orthorhombic MoPtNi2 in Pnma, No. 62, aluminum on the platinum site (Al_Pt), 1 in every 8 substituted by DFT (PBEsol) -> density of states within about 0.4 eV of the Fermi level 0.799 states/eV per atom
monoclinic MgHf2S4 (001) in C2/m, No. 12, slab thickness = 11.0 Å by r2SCAN+rVV10 (remark: doubtful: it includes the strain energy of another functional's geometry) -> surface energy 1.9 J/m²
tetragonal Ti5Zn2Al in I4/mmm, No. 139, niobium on the titanium site (Nb_Ti) (next to 4 Al and 8 Ti), 1 in every 20 substituted by r2SCAN meta-GGA -> substitution energy 0.1 eV
tetragonal VCo6Ge in P4/mmm, No. 123, indium on the germanium site (In_Ge), 1 in every 4 substituted by BEEF-vdW (remark: doubtful) -> density of states within about 0.4 eV of the Fermi level 1.308 states/eV per atom, spin polarisation near the Fermi level -52.43 %, net spin moment of the cell 21.91 μB, largest spin moment on one atom 1.380 μB
monoclinic InAlGa2P3As in Pm, No. 6 by GW (G₀W₀@HSE06) -> calculated band gap 2.2 eV
C14 TiZn2 (10-10), slab thickness = 13.0 Å by HSE06 hybrid DFT -> density of states within about 0.2 eV of the Fermi level 0.340 states/eV per atom, spin polarisation near the Fermi level 4.04 %, largest spin moment on one atom 1.374 μB
monoclinic La3Ag3Zn8 in C2/m, No. 12, hafnium on the lanthanum site (Hf_La) (site 1 of 2), 1 in every 6 substituted by HSE06 hybrid DFT -> density of states within about 0.4 eV of the Fermi level 0.498 states/eV per atom
Rh3NiZn4 in P4/mmm, Ag substituting for Rh (8-fold site), 1 in 12 by HSE06 hybrid DFT (remark: doubtful: it includes the strain energy of another functional's geometry) -> substitution energy 0.3 eV